Computed values

Formula & System & Functional & Mean nearest-neighbor separation [angstrom] & Thickness d from the bottommost to the topmost atom [angstrom] & Nearest-neighbour separation between a substitutional atom and the host film [angstrom] \\
\hline
CaScZnGa & (110)-cut slab, about 7 Å thick, with Mg for the outermost Ca & DFT-PBEsol & 2.878 & 4.853 & 2.840 \\